Li2MgCdBiSb (No. 25), strained +5.4% in shear between [001] and [100] | DFT (PBEsol) (remark: without LO-TO splitting) | ω_max(Γ) 310 1/cm
V4Cr2N3 (No. 5), in the unit cell of Nb2V4N3 | DFT (PBEsol) | density of electronic states g(E) within roughly 0.2 eV on either side of the Fermi level 0.948 states/eV per atom | spin polarisation of the electronic states near the Fermi level 14.52 % | highest spin moment of any atom 0.796 Bohr magnetons
Ru3Ga (No. 225) | HSE06 hybrid DFT | density of electronic states g(E) within roughly 0.2 eV on either side of the Fermi level 0.537 states/eV per atom | spin polarisation of the electronic states near the Fermi level 80.32 % | c11 106.7 GPa | c12 328.6 GPa | c44 156.8 GPa | highest spin moment of any atom 2.029 Bohr magnetons
Nb3Ni2 (No. 139) | DFT (PBEsol) | ΔHf -0.11 eV/atom
Zr3TaC (No. 221), in the unit cell of Ti3TaC | LDA+SOC | min. optical phonon freq. at Γ (imag. as negative) 171.7 1/cm
Cs3Cu3As2 (No. 166) | PBEsol+D3 | calculated VBM–CBM gap 1.20 eV
MgB2GeO6 (R-3), +1.5% biaxial strain in the (11-20) plane | DFT (PBEsol) | cell volume per atom 9.0 Å³ per atom
tetragonal Nb4N3 | DFT-LDA | density of electronic states g(E) within roughly 0.2 eV on either side of the Fermi level 0.400 states/eV per atom
ordered Hg0.25Zn0.75Se0.5Te0.5 (No. 160) | WC (remark: doubtful: it includes the strain energy of another functional's geometry) | ΔHf -0.37 eV/atom
ZrS2 (No. 186) | rev-vdW-DF2 | cell volume per atom 22.8 Å³ per atom
RhPd (No. 187), in the unit cell of PtPd | HSE12 (remark: doubtful: the cells may be in different spin or electronic states, so their differences needn't come from the stated change) | density of electronic states g(E) within roughly 0.2 eV on either side of the Fermi level 0.495 states/eV per atom
BaCdIn3 (No. 119), uniaxially strained by +1% along [100] | HSE06 hybrid DFT | density of electronic states g(E) within roughly 0.2 eV on either side of the Fermi level 0.283 states/eV per atom | E(ε) − E(0) 0.583 meV atom⁻¹ | uniaxial stress (tension positive) 0.596 GPa